Simulation summary

Y6FeBi2 (P-62m), (11-20) surface | r2SCAN | surface energy σ 0.88 J/m^2